{"formula": "cubic BAs", "sg": "F-43m, cubic", "case": "non-dissociated screw dislocation, Burgers vector 1/2⟨110⟩, line along ⟨110⟩, core structure: glide set, reconstructed with a double period, dipole array with cores 17 Å apart", "xc": "r2SCAN", "remark": "this method missed its lab check; the lowest core is split in two, so its energy depends on the cell", "dislocation core energy difference from the r2SCAN lowest-energy core reconstruction [eV/Å]": 0.081}